Simulation summary

With r2SCAN+rVV10, we obtain for RbSmSe2 (R-3m, rhombohedral) a density of 5.19 g/cm³ and an energy above competing phases of -171 meV/atom.

As measured, BaVS3 (hexagonal, P63/mmc) has a density of 4.28 g/cm³ (X-ray diffraction). Calculations on BaVS3 (barium vanadium sulfide) (Cmc21, orthorhombic) with DFT-PBE yield a density of 4.24 g/cm³, an energy above competing phases of -15 meV/atom, a cohesive energy of 4.69 eV/atom and a states at Fermi level of 0.52 per eV per atom.

With DFT-r2SCAN, we obtain for KCuF5 (P4/nmm, tetragonal) a density of 2.70 g/cm³, an energy above competing phases of 93 meV/atom and a cohesive energy of 3.11 eV/atom.

With DFT-r2SCAN, we obtain for Be3AlC2 (P63/mmc) a density of 2.60 g/cm³ and a cohesive energy of 5.27 eV/atom.